formula  system  theory  remark  quadrupole coupling C_Q of ¹¹⁵In [MHz]
low-density non-crystalline InGaZnO4 (mass density 4.75 g/cm³)  In atom (bonded to 6 O; 3.80 Å from the defect) at an O vacancy holding one H (charge -1; as H on metal; the missing O was bonded to 2 Ga and 1 Zn; nearest metals Zn at 1.7 Å, Ga at 1.7 Å, Ga at 2.9 Å, Ga at 3.5 Å and In at 3.8 Å)  HSE06 on r2SCAN geometries  such values missed their lab check, which had only other elements; a learned potential made the glass; metals trap two of the electrons, and in HSE06 such forms are almost never as stable as charge +1  115